HSE06 predicts that Mn on Si's site in diamond cubic Si (Fd-3m) (charge 0, spin 3/2, about C3v symmetry, nucleus: Si with 3 Si at 2.33 to 2.34 Å and 1 Mn at 2.42 Å, 2.42 Å from the atom with the most spin) (remark: may be spin-contaminated; the isotropic part lacks core polarization) has a principal ²⁹Si hyperfine value (smallest in size) of 16.6 MHz, a principal ²⁹Si hyperfine value (middle in size) of 18.9 MHz and a principal ²⁹Si hyperfine value (largest in size) of 18.9 MHz.